DFT results

formula, space group, case, method, result
Sc5Se2, #15, (100)-oriented surface, DFT (r2SCAN), surface energy per unit area 1.07 J m-2
Cd5Au3Sr2, #36, -, DFT (r2SCAN), shear modulus 16 GPa; Young modulus 44 GPa
La3SiBr3, #214, -, DFT (r2SCAN), net magnetization 0.00 Bohr magnetons per atom
SnTi7Pb8O32, #42, -, hybrid DFT (HSE06), calculated band gap 2.55 eV
τ-boride Al2Co21B6, -, dilute V impurity, DFT (r2SCAN), solution energy of V -1.23 eV; V dissolution enthalpy under solute-saturated conditions 0.07 eV; ΔV_rel(V) -0.8 Å3
Cu2GeSeS2, #9, -, r²SCAN+rVV10, shear modulus 34 GPa; Young modulus 90 GPa
Cd2TeSe, #115, copper at the cadmium position (Cu_{Cd}), "the study of a defect (r²SCAN+rVV10, against HSE06's band edges, with one trapped carrier's self-interaction removed)", "defect formation energy E_f (EF at midgap, most favorable chemical potentials) 0.51 eV"
Hf3CP, #63, -, DFT (r2SCAN), volume per atom 15.9 A^3/atom